First-principles data

When In2O3 in the Ia-3 structure with 3.12% substitution of In by Te (9.5×10²⁰ cm⁻³) (neutral dopant in a periodic supercell, site coordinated by 6 O, undoped r2SCAN lattice parameters, site symmetry 3, without SOC) is calculated with r²SCAN (remark: the same calculation in HSE06 missed its lab check; another form is close in energy, and other methods may prefer it), the rise of the absorption edge (undoped host with as many electrons in rigid bands) is 1.221 eV, the optical effective mass (undoped host with as many electrons in rigid bands) is 0.389 m_e and the unscreened plasma energy (undoped host with as many electrons in rigid bands) is 1.84 eV.

We ran TASK on r2SCAN geometries on InN:Te (P6_3mc, N_Te = 8.9×10²⁰ cm⁻³, substitutional on 2.78% of the N sublattice) (neutral dopants in a periodic supercell, undoped r2SCAN lattice parameters, without SOC) (remark: the same calculation in HSE06 missed its lab check) and found that its rise of the absorption edge (undoped host with as many electrons in rigid bands) is 1.693 eV, its optical effective mass (undoped host with as many electrons in rigid bands) is 0.390 m_e and its unscreened plasma energy (undoped host with as many electrons in rigid bands) is 1.77 eV.

We ran r²SCAN on β-Ga2O3 (C2/m) with Re on 8.33% of the Ga sites (3.2×10²¹ cm⁻³) (periodic array of neutral dopants, site beside 6 O, at the undoped r2SCAN lattice, no spin-orbit coupling) (remark: the same calculation in HSE06 missed its lab check; dopant states pin the Fermi level, so the carrier count is an estimate) and found that its rise of the absorption edge (undoped host with as many electrons in rigid bands) is 0.664 eV, its optical effective mass (undoped host with as many electrons in rigid bands) is 0.359 m_e and its unscreened plasma energy (undoped host with as many electrons in rigid bands) is 1.26 eV.

We ran LAK on r2SCAN geometries on MgZnO2 (Pmc21) with 12.5% of the Zn sites occupied by Ga (2.6×10²¹ cm⁻³) (periodically doped ordered alloy, neutral impurities, r2SCAN cell parameters from before doping, excluding SOC) (remark: the same calculation in HSE06 missed its lab check) and found that its rise of the absorption edge (undoped host with as many electrons in rigid bands) is 1.577 eV, its optical effective mass (undoped host with as many electrons in rigid bands) is 0.596 m_e and its unscreened plasma energy (undoped host with as many electrons in rigid bands) is 2.47 eV.

We ran TASK on r2SCAN geometries on MgZnO2 (Pmc21) with 6.25% of the Zn sites occupied by In (1.3×10²¹ cm⁻³) (periodically doped ordered alloy, neutral impurities, r2SCAN cell parameters from before doping, excluding SOC) (remark: the same calculation in HSE06 missed its lab check) and found that its rise of the absorption edge (undoped host with as many electrons in rigid bands) is 1.032 eV, its optical effective mass (undoped host with as many electrons in rigid bands) is 0.515 m_e and its unscreened plasma energy (undoped host with as many electrons in rigid bands) is 1.88 eV.

When Cl-doped ZnSe (F-43m, 6.9×10²⁰ cm⁻³, 3.12% of Se sites substituted) (neutral dopants in a periodic supercell, undoped r2SCAN lattice parameters, without SOC) is calculated with r²SCAN (remark: the same calculation in HSE06 missed its lab check; the sampled k-points may miss some valleys), the rise of the absorption edge (undoped host with as many electrons in jellium) is 1.274 eV, the optical effective mass (undoped host with as many electrons in jellium) is 0.390 m_e and the unscreened plasma energy (undoped host with as many electrons in jellium) is 1.56 eV.